crystal & space group & theory & result \\
\hline
W3NiIr4 & No. 139 & r2SCAN & ρλ product along the least favorable axis 25.7 ×10⁻¹⁶ Ω m² \\
YIn & No. 62 & r2SCAN & ρλ product along the least favorable axis 34.9 ×10⁻¹⁶ Ω m² \\
Y4Sc3Pd2 & No. 12 & r2SCAN & ρλ product along the least favorable axis 57.2 ×10⁻¹⁶ Ω m² \\
SrNiPdAs2 & No. 129 & r2SCAN & ρλ product along the least favorable axis 81.6 ×10⁻¹⁶ Ω m² \\
Au2Zn2Sn & No. 139 & r2SCAN & ρλ product along the least favorable axis 19.4 ×10⁻¹⁶ Ω m² \\
Sc6BiAs2Se3 & No. 12 & r2SCAN & ρλ product along the least favorable axis 36.5 ×10⁻¹⁶ Ω m² \\
BaZnGe & No. 194 & r2SCAN & ρλ product along the least favorable axis 163 ×10⁻¹⁶ Ω m² \\
PdAg4Au5 & No. 2 & r2SCAN & ρλ product along the least favorable axis 11.0 ×10⁻¹⁶ Ω m² \\
YPt6Zn & P4/mmm & r2SCAN & ρλ product along the least favorable axis 12.3 ×10⁻¹⁶ Ω m² \\
AgBi2PtO6 & No. 146 & r2SCAN & ρλ product along the least favorable axis 33.9 ×10⁻¹⁶ Ω m² \\
Fe3Co3Si2 & No. 160 & r2SCAN & ρλ product along the least favorable axis 18.1 ×10⁻¹⁶ Ω m²; spin polarization of the current 100 % \\
HfTi2MnCo8 & R3m & r2SCAN & ρλ product along the least favorable axis 17.4 ×10⁻¹⁶ Ω m²; spin polarization of the current 16 % \\
Mg2Cu2Ga & No. 71 & r2SCAN & ρλ product along the least favorable axis 18.3 ×10⁻¹⁶ Ω m² \\
La2SiTe & R-3m & r2SCAN+rVV10 & ρλ product along the least favorable axis 259 ×10⁻¹⁶ Ω m² \\
Sr3Ag4In4 & No. 71 & r2SCAN & ρλ product along the least favorable axis 26.1 ×10⁻¹⁶ Ω m² \\
ZrFe2Pd8 & No. 12 & r2SCAN & ρλ product along the least favorable axis 23.9 ×10⁻¹⁶ Ω m²; spin polarization of the current 29 % \\